Computed values

Crystal  Space group  System  Theory  Bader charge of the Na atom (defect charge +1) [e]  Bader charge of the Na atom (defect charge -1) [e]  Bader charge of the Na atom (defect charge -2) [e]
InAlP$_2$  No. 115  Na incorporated on the In sublattice ($\mathrm{Na_{In}}$)  DFT (r2SCAN)  0.83  0.79  0.79